| formula | space group | case | functional | remark | surface energy [J/m2] |
|---|---|---|---|---|---|
| Cs5CuBi2(11-20) | R-3m, No. 166 | 6.4 Å thick layer | HSE06 hybrid DFT | - | 0.14 |
| Pt7Cu5(010) | C2/m, No. 12 | 12.1 Å thick layer | HSEsol | doubtful: it includes the strain energy of another functional's geometry | 2.31 |
| Ti4Fe | I4/m | (100) surface, 3.5 Å film | PET-OMat-S (machine-learned potential) | - | 2.03 |
| Rb3Cd2Cl7 | I4/mmm | (100) surface, 7.8 Å film | DFT (PBEsol) | - | 0.17 |
| Ta4CN3(11-20) | P-6m2, No. 187 | 5.9 Å thick layer | vdW-DF2 | doubtful: it includes the strain energy of another functional's geometry | 2.60 |
| YPdAs(100) | Pnma, No. 62 | 10.4 Å thick layer | HISS+SOC | doubtful: it includes the strain energy of another functional's geometry | 1.48 |
| CuSn4(100) | P4/nbm, No. 125 | 6.3 Å thick layer | r2SCAN meta-GGA | - | 0.29 |
| CaLa2Pt2 | P4/mbm | (100) surface, 11.9 Å film | r2SCAN+SOC | doubtful: it includes the strain energy of another functional's geometry | 0.99 |
| Sc5Co(100) | C2/m, No. 12 | 20.3 Å thick layer | r2SCAN+rVV10 | - | 1.30 |
| La2AgCu(100) | Pmn21, No. 31 | 7.0 Å thick layer | r2SCAN meta-GGA | - | 0.94 |
| CaRuO3(11-20) | R-3c, No. 167 | 5.5 Å thick layer | DFT (PBEsol) | - | 1.11 |
| Sc2SbTe(110) | P4/mmm, No. 123 | 11.6 Å thick layer | HSE06 hybrid DFT | doubtful: it includes the strain energy of another functional's geometry | 0.43 |
| Sr2PdAl(11-20) | R3m, No. 160 | 17.4 Å thick layer | HSE03 | doubtful: it includes the strain energy of another functional's geometry | 0.59 |
| TaB2(100) | I41/amd, No. 141 | 9.5 Å thick layer | rVV10 | doubtful: it includes the strain energy of another functional's geometry | 2.54 |
| NbCoP | Pnma | (010) surface, 7.1 Å film | PET-MAD-S 1.6 (machine-learned potential) | - | 2.68 |
| V4Pt5Au(110) | P4/mmm, No. 123 | 7.6 Å thick layer | DFT-LDA | doubtful: it includes the strain energy of another functional's geometry | 3.08 |